Calculated properties

HfPSe (space group Immm, no. 71) / PET-OMat-S (machine-learned potential) / polycrystalline shear modulus in the Voigt-Reuss-Hill approximation: 62.81 GPa / polycrystalline Young's modulus (Hill): 157.1 GPa / Poisson's ratio from the Hill-averaged bulk and shear moduli: 0.250 / polycrystalline longitudinal elastic wave velocity vl: 4.747 km s⁻¹ / isotropic aggregate VS: 2.740 km s⁻¹ / θD from the mean sound velocity: 338.9 K
Ti₈Fe₆IrPt (space group I4/mmm, no. 139) / PET-OMat-S (machine-learned potential) / polycrystalline shear modulus in the Voigt-Reuss-Hill approximation: 69.89 GPa / polycrystalline Young's modulus (Hill): 185.9 GPa / C11: 261.0 GPa / C12: 121.9 GPa / C13: 153.8 GPa / C33: 268.3 GPa
CaPt₆B₂ (space group P6/mmm, no. 191) / PET-OMAD-S (machine-learned potential) / polycrystalline shear modulus in the Voigt-Reuss-Hill approximation: 38.53 GPa / polycrystalline Young's modulus (Hill): 107.7 GPa / C11: 256.8 GPa / C12: 128.6 GPa / C13: 107.3 GPa / C33: 406.7 GPa
Sr₃Ta₂TiO₉ (space group P-3m1, no. 164) / MACE-MPA-0 (machine-learned potential) / polycrystalline shear modulus in the Voigt-Reuss-Hill approximation: 82.29 GPa / polycrystalline Young's modulus (Hill): 212.9 GPa / C11: 275.1 GPa / C12: 111.7 GPa / C13: 128.3 GPa / C33: 262.0 GPa
Sc₂Cu₉Ga (space group P4/mmm, no. 123) / MACE-MPA-0 (machine-learned potential) / polycrystalline shear modulus in the Voigt-Reuss-Hill approximation: 31.60 GPa / polycrystalline Young's modulus (Hill): 86.64 GPa / C11: 146.0 GPa / C12: 83.49 GPa / C13: 104.9 GPa / C33: 128.2 GPa
TaVW₆ (space group Cmmm, no. 65) / PBEsol / polycrystalline shear modulus in the Voigt-Reuss-Hill approximation: 131.5 GPa / polycrystalline Young's modulus (Hill): 343.2 GPa / Poisson's ratio from the Hill-averaged bulk and shear moduli: 0.305 / polycrystalline longitudinal elastic wave velocity vl: 5.128 km s⁻¹ / isotropic aggregate VS: 2.716 km s⁻¹ / θD from the mean sound velocity: 362.1 K
ZnGa₂SnN₄ (space group Pm, no. 6) / PET-MAD-S 1.6 (machine-learned potential) / polycrystalline shear modulus in the Voigt-Reuss-Hill approximation: 86.27 GPa / polycrystalline Young's modulus (Hill): 220.3 GPa / Poisson's ratio from the Hill-averaged bulk and shear moduli: 0.277 / polycrystalline longitudinal elastic wave velocity vl: 6.641 km s⁻¹ / isotropic aggregate VS: 3.689 km s⁻¹ / θD from the mean sound velocity: 528.1 K
Mn₃FeV₂Al₂ (space group Fmmm, no. 69) / MACE-MPA-0 (machine-learned potential) / polycrystalline shear modulus in the Voigt-Reuss-Hill approximation: 104.5 GPa / polycrystalline Young's modulus (Hill): 262.1 GPa / Poisson's ratio from the Hill-averaged bulk and shear moduli: 0.255 / polycrystalline longitudinal elastic wave velocity vl: 7.043 km s⁻¹ / isotropic aggregate VS: 4.040 km s⁻¹ / θD from the mean sound velocity: 580.2 K
TaWNb2Si4Sb4 (space group I4mm) / PET-OMat-S (machine-learned potential) / polycrystalline shear modulus in the Voigt-Reuss-Hill approximation: 83.91 GPa / polycrystalline Young's modulus (Hill): 207.5 GPa / C11: 279.2 GPa / C12: 44.18 GPa / C13: 77.08 GPa / C33: 226.7 GPa
Ni₂FeGaN (space group P4/mmm, no. 123) / PET-OMat-S (machine-learned potential) / polycrystalline shear modulus in the Voigt-Reuss-Hill approximation: 71.86 GPa / polycrystalline Young's modulus (Hill): 192.5 GPa / C11: 351.7 GPa / C12: 136.7 GPa / C13: 121.7 GPa / C33: 338.2 GPa
La2Cu2AlInGa4 (space group Pmm2) / MACE-MPA-0 (machine-learned potential) / polycrystalline shear modulus in the Voigt-Reuss-Hill approximation: 42.90 GPa / polycrystalline Young's modulus (Hill): 106.8 GPa / Poisson's ratio from the Hill-averaged bulk and shear moduli: 0.245 / polycrystalline longitudinal elastic wave velocity vl: 4.341 km s⁻¹ / isotropic aggregate VS: 2.522 km s⁻¹ / θD from the mean sound velocity: 305.3 K
Pd₆Cu₂Zn (space group Fmmm, no. 69) / PET-OMat-S (machine-learned potential) / polycrystalline shear modulus in the Voigt-Reuss-Hill approximation: 47.65 GPa / polycrystalline Young's modulus (Hill): 129.5 GPa / Poisson's ratio from the Hill-averaged bulk and shear moduli: 0.359 / polycrystalline longitudinal elastic wave velocity vl: 4.503 km s⁻¹ / isotropic aggregate VS: 2.113 km s⁻¹ / θD from the mean sound velocity: 291.3 K
CoAu₃Al₄ (space group P-3m1, no. 164) / PET-OMat-S (machine-learned potential) / polycrystalline shear modulus in the Voigt-Reuss-Hill approximation: 24.06 GPa / polycrystalline Young's modulus (Hill): 67.11 GPa / C11: 118.4 GPa / C12: 103.7 GPa / C13: 75.47 GPa / C33: 228.2 GPa
SrCoGaO₆ (space group P312, no. 149) / PET-OMat-S (machine-learned potential) / polycrystalline shear modulus in the Voigt-Reuss-Hill approximation: 29.33 GPa / polycrystalline Young's modulus (Hill): 78.78 GPa / C11: 144.4 GPa / C12: 87.61 GPa / C13: 58.20 GPa / C33: 92.29 GPa
Hf₂Zr₄FeSn₂ (space group Amm2, no. 38) / MACE-MPA-0 (machine-learned potential) (remark: doubtful: it relaxed to a cell whose proportions differ from the given one's by over 8%) / polycrystalline shear modulus in the Voigt-Reuss-Hill approximation: 45.82 GPa / polycrystalline Young's modulus (Hill): 120.2 GPa / Poisson's ratio from the Hill-averaged bulk and shear moduli: 0.311 / polycrystalline longitudinal elastic wave velocity vl: 4.332 km s⁻¹ / isotropic aggregate VS: 2.268 km s⁻¹ / θD from the mean sound velocity: 273.6 K
Y₃FeIn₅ (space group P-62m, no. 189) / MACE-MPA-0 (machine-learned potential) (remark: not the ground state) / polycrystalline shear modulus in the Voigt-Reuss-Hill approximation: 31.73 GPa / polycrystalline Young's modulus (Hill): 81.34 GPa / C11: 98.71 GPa / C12: 38.60 GPa / C13: 52.54 GPa / C33: 75.79 GPa
Ag₇Au (space group C2/m, no. 12) / EAM (force field) / polycrystalline shear modulus in the Voigt-Reuss-Hill approximation: 31.46 GPa / polycrystalline Young's modulus (Hill): 85.85 GPa / Poisson's ratio from the Hill-averaged bulk and shear moduli: 0.364 / polycrystalline longitudinal elastic wave velocity vl: 3.560 km s⁻¹ / isotropic aggregate VS: 1.645 km s⁻¹ / θD from the mean sound velocity: 214.6 K
Mg2GeS4 (space group Fd-3m) / r2SCAN / polycrystalline shear modulus in the Voigt-Reuss-Hill approximation: 41.81 GPa / polycrystalline Young's modulus (Hill): 106.5 GPa / C11: 119.7 GPa / C12: 57.56 GPa / C44: 51.01 GPa
InBiSb2S3Te3 (space group Cm), Cm order with 100% unlike pairs / SevenNet-0+D3(BJ) (machine-learned potential) / polycrystalline shear modulus in the Voigt-Reuss-Hill approximation: 10.55 GPa / polycrystalline Young's modulus (Hill): 28.48 GPa / maximum phonon frequency at Γ (simulation cell): 243.4 cm⁻¹ / total-energy difference E − E(ordered Pm): -0.112 meV per atom / Poisson's ratio from the Hill-averaged bulk and shear moduli: 0.350
Ag3AuIn8 (space group I4122) / PET-MAD-S 1.6 (machine-learned potential) / polycrystalline shear modulus in the Voigt-Reuss-Hill approximation: 13.12 GPa / polycrystalline Young's modulus (Hill): 36.49 GPa / maximum phonon frequency at Γ (simulation cell): 163.7 cm⁻¹ / total-energy difference E − E(ordered P422): -1.156 meV per atom / Poisson's ratio from the Hill-averaged bulk and shear moduli: 0.391 / polycrystalline longitudinal elastic wave velocity vl: 2.876 km s⁻¹
ScAl3S4F4 (space group P3m1), on the lattice of Al3GaS4F4 / r2SCAN+D3(BJ) / polycrystalline shear modulus in the Voigt-Reuss-Hill approximation: 13.41 GPa / polycrystalline Young's modulus (Hill): 36.20 GPa / C11: 86.57 GPa / C12: 42.20 GPa / C13: 30.16 GPa
Ba₂Ga₃Al₄Ge (space group P-4m2, no. 115) / PET-MAD-S 1.6 (machine-learned potential) / polycrystalline shear modulus in the Voigt-Reuss-Hill approximation: 32.95 GPa / polycrystalline Young's modulus (Hill): 81.64 GPa / C11: 80.64 GPa / C12: 38.62 GPa / C13: 34.25 GPa / C33: 94.28 GPa
Ca₃AsBrCl₂ (space group P4/mmm, no. 123) / BLYP / polycrystalline shear modulus in the Voigt-Reuss-Hill approximation: 23.14 GPa / polycrystalline Young's modulus (Hill): 56.75 GPa / C11: 73.90 GPa / C12: 13.03 GPa / C13: 14.37 GPa
Ca₂MgSbBi (space group Cmc2₁, no. 36) / PBEsol / polycrystalline shear modulus in the Voigt-Reuss-Hill approximation: 23.28 GPa / polycrystalline Young's modulus (Hill): 57.37 GPa / Poisson's ratio from the Hill-averaged bulk and shear moduli: 0.232 / polycrystalline longitudinal elastic wave velocity vl: 3.689 km s⁻¹ / isotropic aggregate VS: 2.179 km s⁻¹ / θD from the mean sound velocity: 232.7 K
ordered Ta₀.₅Nb₀.₅C (space group Pm, no. 6) / PET-MAD-S 1.6 (machine-learned potential) / polycrystalline shear modulus in the Voigt-Reuss-Hill approximation: 127.2 GPa / polycrystalline Young's modulus (Hill): 323.4 GPa / maximum phonon frequency at Γ (simulation cell): 597.5 cm⁻¹ / total-energy difference E − E(ordered P2/m): 1.896 meV per atom / Poisson's ratio from the Hill-averaged bulk and shear moduli: 0.271 / polycrystalline longitudinal elastic wave velocity vl: 6.064 km s⁻¹
Hg₂BeSTe₂ (space group I-4m2, no. 119) / PBEsol / polycrystalline shear modulus in the Voigt-Reuss-Hill approximation: 19.68 GPa / polycrystalline Young's modulus (Hill): 52.51 GPa / C11: 82.22 GPa / C12: 29.44 GPa / C13: 44.61 GPa / C33: 73.98 GPa
Y4Pd3Pt (space group P4/mmm) / MACE-MPA-0 (machine-learned potential) / polycrystalline shear modulus in the Voigt-Reuss-Hill approximation: 29.97 GPa / polycrystalline Young's modulus (Hill): 80.45 GPa / C11: 124.9 GPa / C12: 65.58 GPa / C13: 64.40 GPa / C33: 126.1 GPa
ordered OsAsTe₀.₅Se₀.₅ (space group P-1, no. 2) / PET-OMat-S (machine-learned potential) / polycrystalline shear modulus in the Voigt-Reuss-Hill approximation: 83.00 GPa / polycrystalline Young's modulus (Hill): 205.5 GPa / Poisson's ratio from the Hill-averaged bulk and shear moduli: 0.238 / polycrystalline longitudinal elastic wave velocity vl: 4.809 km s⁻¹ / isotropic aggregate VS: 2.820 km s⁻¹ / θD from the mean sound velocity: 345.6 K
ordered TlO₃Br₀.₅Cl₀.₅ (space group R3m, no. 160) / MACE-MPA-0 (machine-learned potential) / polycrystalline shear modulus in the Voigt-Reuss-Hill approximation: 7.16 GPa / polycrystalline Young's modulus (Hill): 18.92 GPa / C11: 41.29 GPa / C12: 21.05 GPa / C13: 13.35 GPa / C33: 14.06 GPa
ordered Ga₀.₈₇₅Al₀.₁₂₅Te₀.₂₅Se₀.₇₅ (space group P3m1, no. 156) / PET-MAD-S 1.6+D3(BJ) (machine-learned potential) / polycrystalline shear modulus in the Voigt-Reuss-Hill approximation: 18.42 GPa / polycrystalline Young's modulus (Hill): 45.76 GPa / C11: 91.53 GPa / C12: 23.98 GPa / C13: 10.52 GPa / C33: 32.13 GPa
Lu2Bi4O9 (space group C2/m) / MACE-MPA-0 (machine-learned potential) / polycrystalline shear modulus in the Voigt-Reuss-Hill approximation: 23.02 GPa / polycrystalline Young's modulus (Hill): 63.28 GPa / Poisson's ratio from the Hill-averaged bulk and shear moduli: 0.375 / polycrystalline longitudinal elastic wave velocity vl: 3.521 km s⁻¹ / isotropic aggregate VS: 1.576 km s⁻¹ / θD from the mean sound velocity: 210.5 K
K₄Zn₄As₂BiSb (space group I4mm, no. 107) / PBEsol / polycrystalline shear modulus in the Voigt-Reuss-Hill approximation: 15.80 GPa / polycrystalline Young's modulus (Hill): 39.43 GPa / C11: 59.32 GPa / C12: 16.96 GPa / C13: 14.48 GPa / C33: 33.52 GPa